DFT results

At the r²SCAN level, BeCuP (space group P6₃mc, hexagonal) shows a mass per unit volume of 4.229 g/cc, a ⟨dNN⟩ of 2.166 Å, a unit-cell parameter a of 3.665 Å, a cell parameter along the c axis of 6.989 Å and an average of the 6 shortest interatomic distances from the Be site of 2.289 Å. According to r²SCAN, LaCuAuAg (space group R3m, rhombohedral) has a mean density of states in a window of roughly ±0.2 eV centred on EF of 0.576 states/eV per atom, a Fermi-surface average of vF of 4.991 10⁵ m/s, a directionally averaged bare plasma frequency of 4.324 eV, a ħω_p,ab of 4.776 eV, a Drude plasma frequency for light polarized along c of 3.234 eV and a direction-averaged ρλ of 15.87 10⁻¹⁶ Ω m².